rev-vdW-DF2 gives the band of the scissor of SnH2 bonded to Ge (one mode per cell) at the reacting site after the step SnH4(g) → SnH3* + H* (at neighbouring atoms of two dimers in one row (bare Si and bare Ge)) on bare silicon (001) surface with a 2×1 reconstruction (cell area 2.4 nm²) (remark: the product may have lower forms) a vibrational frequency in the harmonic approximation of 652 cm^-1. rev-vdW-DF2 gives the reaction W(cyclo[CCHCHCHCHCH])* → W* + cyclo[CCHCHCHCHCH]* on W(110) a r(W···C) of the scissile bond in the transition structure of 2.65 angstrom, a magnitude of the imaginary vibrational wavenumber at the saddle point, slab kept rigid of 50 cm^-1, a net charge on the adsorbate at the saddle point (Bader partitioning) of -1.16 e and an E$_{ZPE}$(TS) − E$_{ZPE}$(IS) of -0.01 eV. PBEsol on HSE06 geometries gives an Al atom occupying a Hf lattice site neighboring a N atom occupying an O lattice site in polar orthorhombic hafnium(IV) oxide in Pca2$_{1}$ (charge -1, spin 1/2, on the O site with 3 Hf at a mean 2.10 Å, about C1 symmetry, nucleus: O with 1 Al at 1.99 Å and 2 Hf at 2.01 to 2.12 Å, 2.63 Å from the atom with the most spin) (remark: the electron may be partly the host's own; the sign means little, as η is near 1) a ¹⁷O quadrupole coupling constant of 1.23 MHz. r2SCAN+rVV10//rev-vdW-DF2 gives the reaction ScCp3* → Sc(cyclo[CCHCHCHCH])Cp2* + H* on Al/Sc-terminated Al3Sc(111) precovered with 2.5 CH3CH(CH2)CH3 per nm² (surface cell area 2.03 nm²) (remark: the same calculation in rev-vdW-DF2 missed its lab check on clean surfaces' barriers) an E$_{TS}$ − E$_{IS}$, with the adsorbed reactant as initial state of 0.52 eV and a ΔΔE_TS (covered − clean, each vs. gas phase) of -0.60 eV. GGA-PBEsol gives layered hexagonal GaN co-doped with 16.7 cat% Mg and 16.7 cat% Si, held flat (in-plane lattice fixed to that of wurtzite (0001) at 0% biaxial strain, one Ga$_{32}$Mg$_{8}$Si$_{8}$N$_{48}$ special quasirandom structure) (remark: not checked against measurements) an energy difference from the wurtzite film, E − E$_{film}$(wurtzite) of 498.3 meV per formula unit. r²SCAN predicts that In diffusion by exchange with a vacancy in rhodium monosilicide in Pnma (substitutional on the Si site, paired with a Si vacancy, b < a < c setting) (remark: this method missed its lab check) has a diffusion activation energy at constant vacancy concentration of 0.91 eV. r2SCAN+rVV10 gives a C atom (in C4H10N; bonded to N and 3 C) of the adsorbed product of the step SiH2(NHtBu)2 → SiH2(NHtBu)* + NHtBu* on pristine TiN(100) (0.86 nm⁻² coverage) (remark: the program warned about the relaxation's electronic state; the product may have lower forms) a d_C-N of 1.46 angstrom, a lower end of the C–C bond-length range of 1.53 angstrom, a length of the longest carbon–carbon bond of 1.54 angstrom and a height relative to the topmost heavy atom of the surface before adsorption of 3.3 angstrom. ωB97M-V//r2SCAN+rVV10 gives the reaction Zr(acac)2* + 2 F* → Zr vacancy + ZrF2(acac)2(g) at a top Zr atom (originally bonded to 6 F; already out on the surface, 6.4 Å from its lattice site) on m-ZrO$_{2}$($\bar{1}$11) fluorinated to 18.0 F per nm² (reconstructed surface, 1.33 nm² cell) (remark: not checked against measurements; the last uptake includes an O atom's return to its site; the surface has many rebuilt forms, and lower ones may exist; the surface is metastable, as it has a lower form) a ΔE$_{des}$ of the etch product of 3.81 eV.